Computed values

When Co2Pt3 (I4/mmm) is calculated with PBEsol, the electron-phonon resistivity at 300 K is 4 μΩ·cm. We ran r2SCAN on cubic elpasolite cesium sodium yttrium fluoride and found that its vib. free energy (50 K) is 34 meV per atom, its vib. free energy (100 K) is 29 meV per atom, its vib. free energy (200 K) is 9 meV per atom, its vib. free energy (298 K) is -21 meV per atom, its vib. free energy (600 K) is -157 meV per atom and its vib. free energy (1000 K) is -396 meV per atom.